Simulation summary

Task: estimate the r2SCAN result for substitutional H on an O site in a-In2O3 (150-atom supercells) (q = -1, H–In = 1.92 and 1.97 Å, nearest O at 2.58 Å from H) (remark: a learned potential made the glass; this method's wavenumbers just missed their lab check).
Answer: wavenumber of the stiffest harmonic H mode 1310 cm^-1 and net atomic charge of H from Bader analysis -0.52 e

Task: estimate the DD-r²SCAN result for the Y_{Si} defect in 4H-SiC in P63mc (k configuration on the Si sublattice, M(q = +1) = 0 μ_B, M(q = 0) = 1 μ_B) (remark: the spin is unsure; may be a broken-symmetry spin state).
Answer: mass-weighted displacement ΔQ between charge states +1 and 0 1.58 amu^½ Å and largest atomic displacement between the +1 and 0 charge states 0.15 Å

Task: estimate the harmonic transition-state theory on r²SCAN+rVV10//rev-vdW-DF2 result for the reaction Ru(tmm)(CO)3* + O* → Ru(CH2C(CH)CH2)(CO)3* + OH* on Ru(10-15) precovered with 8.9 O per nm² (1.69 nm² cell, tmm: trimethylenemethane) (remark: the same calculation in rev-vdW-DF2 missed its lab check on clean surfaces' barriers; the layer rearranges into a higher form than its reference, and a lower one may exist; an adsorbed state may be short-lived; the layer rearranges into a lower form than its reference; the layer has a lower arrangement that the search missed; the barrier may be far too high, as the path may not begin at the reactant's lowest pose; the search may have missed a lower arrangement of the layer; may be too fast, as any rise to the separated fragments isn't counted).
Answer: common logarithm of the rate constant of the forward reaction in s⁻¹ per site, at 200 °C and unit coverages -4.8, common logarithm of the rate constant of the forward reaction in s⁻¹ per site, at 300 °C and unit coverages -1.6 and common logarithm of the rate constant of the forward reaction in s⁻¹ per site, at 400 °C and unit coverages 0.7

Q: What does r2SCAN give for dissolved Sn in ZrC in Fm-3m (rich limits set by the pure elements or spontaneous vacancies, ignoring other compounds) (remark: this method missed its lab check; this route is in doubt)?
A: The Zr-rich equilibrium activation enthalpy of diffusion via V_Zr, with its most stable site as the zero of energy is 10.67 eV and the Q (V_Zr mechanism, equilibrium, C-rich, from the most stable site) is 9.39 eV.

Q: What does r2SCAN give for fluorine trapped by the hafnium vacancy in HfB2 in P6/mmm (F with 6 B and 2 Hf neighbors)?
A: The closest F-B contact is 2.08 Å, the closest F-Hf contact is 2.19 Å and the off-center displacement of F from the vacancy at the nearest ideal Hf site is 1.10 Å.

Task: estimate the PBEsol result for the RuO2(110)-supported Pt_6 cluster (bare support) (without surface reaction) (remark: the same calculation in r2SCAN+rVV10 missed its lab check; the slab's magnetism may be an artefact).
Answer: relative energy of the upright or heaped isomer with respect to the flat-lying isomer 0.08 eV

Q: What does r²SCAN ΔSCF on r²SCAN+rVV10 geometries give for an N atom (in C8H21N2Si; bonded to H, C and Si, and to Mo of the surface; one of 2 alike) of reacted SiH2(NHtBu)2 (split into C8H21N2Si (on Mo) and H (on Mo)) on bare (110)-oriented molybdenum surface (θ = 0.65 nm⁻²) (remark: not checked against measurements; other products may be lower)?
A: The core-level N 1s binding-energy shift (relative to N bonded to H, C and Si in gaseous SiH2(NHtBu)2, after adding the adsorbate-free surface's work function) is -0.32 eV, the initial-state part of the N 1s shift (relative to N bonded to H, C and Si in gaseous SiH2(NHtBu)2, after adding the adsorbate-free surface's work function) is 2.34 eV and the final-state (screening) part of the N 1s shift (relative to N bonded to H, C and Si in gaseous SiH2(NHtBu)2, after adding the adsorbate-free surface's work function) is -2.66 eV.

Task: estimate the r2SCAN result for a Zn atom (bonded to 4 O; 3.90 Å from the defect) (the lower in coupling of 2 such) at an O vacancy holding one H (charge -1; as H on metal; the missing O was bonded to 2 In, 1 Ga and 1 Zn; nearest metals In at 1.8 Å, Zn at 1.9 Å, Ga at 2.3 Å, In at 2.6 Å and Zn at 3.0 Å) in amorphous InGaZnO4 (remark: such values missed their lab check; a learned potential made the glass; it may ionize in a larger cell; metals trap two of the electrons, and in HSE06 such forms are almost never as stable as charge +1; the sign means little, as η is near 1).
Answer: ⁶⁷Zn NQCC (C_Q) -22.3 MHz and asymmetry parameter of the nuclear quadrupole interaction 0.96

Q: What does r²SCAN+rVV10 give for polar orthorhombic (Pca21) HfO2 with Gd on 12.5% of the cation sites and compensating vacancies on 3.12% of the O sites (clamped to the polar phase's (111) plane at -2% biaxial strain, in its own lowest orientation, one quasi-random Hf28Gd4O62 cell)?
A: The effective number of nearest neighbors of Gd is 6.9, the mean bond length around Gd is 2.309 Å, the effective number of nearest neighbors of Hf is 6.6, the mean bond length around Hf is 2.117 Å, the effective number of nearest neighbors of O is 3.4 and the mean bond length around O is 2.130 Å.

Task: estimate the G0W0@ωB97X-D3(BJ)//ωB97X-D3(BJ) result for gaseous GaCl(OiPr) (name: chloro(isopropoxo)gallium) (remark: not checked against measurements).
Answer: ionization energy of occupied level 13, counted from the highest, degenerate levels grouped 14.6 eV, ionization energy of occupied level 14, counted from the highest, degenerate levels grouped 15.1 eV, ionization energy of occupied level 15, counted from the highest, degenerate levels grouped 16.0 eV, ionization energy of occupied level 16, counted from the highest, degenerate levels grouped 16.4 eV, ionization energy of occupied level 17, counted from the highest, degenerate levels grouped 19.6 eV and ionization energy of occupied level 18, counted from the highest, degenerate levels grouped 19.7 eV

Q: What does ωB97M-V/SMD//B3LYP-D4 give for the second transition state in the aqueous oxidation of the Si-H bond of SiH(OH)2-H by HO2⁻ (3 further explicit waters, etchant at 1 mol/L, multistep oxidation; at this point: H-O forms, Si-H breaks, O-O breaks and H transfer) (remark: probably too high, as this functional overestimates saddles with a long O-O bond)?
A: The Si-H WBO (bond to leaving group) is 0.53, the intrinsic atomic orbital (IAO) charge on the Si center is 1.46 e and the IAO-derived partial atomic charge on the H being displaced is -0.20 e.

Task: estimate the r²SCAN+rVV10//rev-vdW-DF2 result for Si2H6 adsorbed on the Si-terminated (011) surface of MnP-type RhSi (axes b < a < c) with 8.8 Cl per nm² adsorbed beforehand (in-plane cell area 1.58 nm²) (remark: the same calculation in rev-vdW-DF2 missed its lab check on clean surfaces; an adsorbed state may be short-lived).
Answer: adsorption energy (negative values indicate binding) -0.33 eV

Q: What does r2SCAN give for vacancy-mediated migration of Pd in TiAlN2 in I41/amd (ordered alloy, substitutional on the N site, paired with a N vacancy) (remark: this method missed its lab check; diffusion in real samples may be far faster)?
A: The E_a for diffusion, equilibrium c_v, vs. N2 is 6.82 eV.

Q: What does r2SCAN give for the C_{As}-H_{i} associate in CuAu-type InGaAs2 (In and Ga in alternate (001) planes (the real alloy is mostly random), charge 0, Cs symmetry, local vibrational mode: the 3rd highest of 6, a bend or wag of H across its bond to C) (remark: the structure may be metastable in r2SCAN)?
A: The fraction of the mode's kinetic energy localized on the defect's H atom is 0.83, the fraction of the mode's kinetic energy localized on the defect's C atom is 0.17 and the angle of the mode eigenvector to the crystallographic c axis at the defect's hydrogen atom is 90 degrees.

Task: estimate the r2SCAN result for an In atom (bonded to 6 O; 3.43 Å from the defect) at interstitial H (charge -1; as H on metal; nearest metals Zn at 1.7 Å, Zn at 1.7 Å, Zn at 2.1 Å, In at 3.4 Å and Zn at 3.5 Å) in amorphous In-Zn-O with In:Zn = 1:1 (remark: such values missed their lab check, which had only other elements; a learned potential made the glass; usually not the lowest form at this charge; includes a lasting rearrangement of the glass).
Answer: C_Q (e²qQ/h) of ¹¹⁵In 231 MHz and asymmetry parameter of the nuclear quadrupole interaction 0.56

Task: estimate the PBEsol ΔSCF on HSE06 geometries result for a Si atom (bonded to 3 Si at 2.33 to 2.35 Å and 1 Ge at 2.38 Å; 3.0 Å from the defect's centre; 0.7 Å into the Si0.5Ge0.5 from the interface) at interstitial H (charge +1; at the interface) in a stack of Si0.5Ge0.5 grown pseudomorphically on Si(001) (remark: atoms' shifts narrowly missed their lab check; one small model of the interface; the frozen core made Si's shifts 12% too large in test molecules).
Answer: Si 2p CLS vs. the same atom with the defect absent 0.28 eV, Si 2p chemical shift due to initial-state effects, relative to the same atom in the defect-free system 0.29 eV and final-state term of ΔE_B(Si 2p) relative to the same atom in the defect-free model -0.01 eV

Q: What does ωB97M-V//r²SCAN+rVV10 with a CCSD(T) cluster correction give for the etch step (*O)2SiF2 + Cl2(g) → (*O)SiClF2 + *OCl (Cl2 breaking the Si-O back bond) on amorphous SiO2 surface with an F coverage of 4.1 nm⁻² (one Si at the site coordinated before the step to F at 1.56 and 1.58 Å and O at 1.60 and 1.61 Å, 1.45 nm² simulation cell) (remark: not checked against measurements; one patch of a glass that a learned potential made; one site of one small amorphous model; the surface is metastable, as it has a lower form)?
A: The E_ads before reaction (negative = bound) is -0.37 eV and the reaction energy from the separated reactants to the product is 1.47 eV.

Q: What does DD-PBE0 on HSE06 geometries give for the S_{O} defect in monoclinic Ga2O3 (charge +3, spin 1/2, on the O site with 3 Ga at a mean 1.91 Å, about C1 symmetry, nucleus: S with 1 O at 1.58 Å and 2 Ga at 2.36 to 2.51 Å, part of the defect and with the most spin) (remark: this charge is never the stable one; the isotropic part lacks core polarization)?
A: The ³³S hfcc a_iso is 28.9 MHz and the b(³³S) [A∥ = a + 2b] is 68.0 MHz.

Task: estimate the PBEsol on HSE06 geometries result for a vanadium dopant on a Hf site in monoclinic HfO2 in P21/c (0 charge state, S = 1/2, symmetry close to C1).
Answer: total spin-up minus spin-down population of the Hf atoms 0.02 electrons, total spin-up minus spin-down population of the O atoms 0.00 electrons and total spin-up minus spin-down population of the V atoms 0.97 electrons

Q: What does HSE06 give for the Cd_{Ga}-v_{N} associate in wurtzite GaN (lowest-energy structure taken separately for each charge) (remark: not checked against measurements)?
A: The change in defect formation energy at -1.5% volumetric strain under hydrostatic deformation, charge state 0 is 51 meV, the change in defect formation energy at +1.5% volumetric strain under hydrostatic deformation, charge state 0 is -62 meV, the formation energy at -2% (001) biaxial strain relative to the unstrained crystal, q = 0 is 32 meV, the formation energy at +2% (001) biaxial strain relative to the unstrained crystal, q = 0 is -120 meV, the ΔE_form (-1% strain, uniaxial stress ∥ [100], q = 0, most stable orientation) is 0 meV and the ΔE_form (+1% strain, uniaxial stress ∥ [100], q = 0, most stable orientation) is -37 meV.

Task: estimate the RPBE on r²SCAN geometries result for Sn dissolved in Nb2N in P-31m (rich limits from the elemental reference phases or the onset of spontaneous vacancy formation, neglecting secondary compound phases) (remark: the same calculation in r2SCAN missed its lab check; this route is in doubt).
Answer: Nb-rich equilibrium activation enthalpy of diffusion via V_Nb, with its most stable site as the zero of energy 5.38 eV and Q (V_Nb mechanism, equilibrium, N-rich, from the most stable site) 4.16 eV

Q: What does rev-vdW-DF2 give for an ordered monolayer of the carboxylic acid C5H10O2 (R-COOH → RCOO* + H*, R = butyl, H* on a surface anion) on bare MgO(100) surface (remark: not checked against measurements; a small difference, which magnifies errors)?
A: The differential reaction energy per molecule from 3.25 to 3.79 molecules/nm² (negative = favorable) is -1.3 eV and the differential reaction energy per molecule from 3.79 to 4.55 molecules/nm² (negative = favorable) is -2.2 eV.

Q: What does binary-encounter-Bethe (BEB) theory on G0W0 levels//ωB97X-D3(BJ) give for gaseous GeH3(CF3) (name: (trifluoromethyl)germane) (remark: not checked against measurements)?
A: The total ionization cross section at an incident electron energy of 15 eV is 0.489 Å², the total ionization cross section at an incident electron energy of 20 eV is 2.09 Å², the total ionization cross section at an incident electron energy of 30 eV is 5.13 Å², the total ionization cross section at an incident electron energy of 50 eV is 7.96 Å², the total ionization cross section at an incident electron energy of 70 eV is 8.91 Å² and the total ionization cross section at an incident electron energy of 100 eV is 9.11 Å².

Q: What does LAK on r²SCAN geometries give for an H atom (neighbours Ga at 1.72 Å (which has 3 O), Ga at 1.74 Å (4 O); nearest O at 2.69 and 2.82 Å) at an O vacancy holding one H (charge 0; as H on metal; the missing O was bonded to 2 Ga and 1 Zn; nearest metals Ga at 1.8 Å, Ga at 1.9 Å, Zn at 3.3 Å, Ga at 3.3 Å and Ga at 3.3 Å) in amorphous Ga-Zn-O with Ga:Zn = 2:1 (remark: not checked against measurements; a learned potential made the glass; the structure isn't a minimum in HSE06; it may ionize in a larger cell; this form is never the stable one in HSE06)?
A: The ¹H isotropic hyperfine coupling constant is 11.6 MHz, the principal ¹H hyperfine coupling constant of least magnitude is 9.6 MHz, the ¹H hyperfine interaction along the principal axis of second-strongest coupling is 9.9 MHz and the largest-magnitude principal value of the ¹H hyperfine tensor is 15.2 MHz.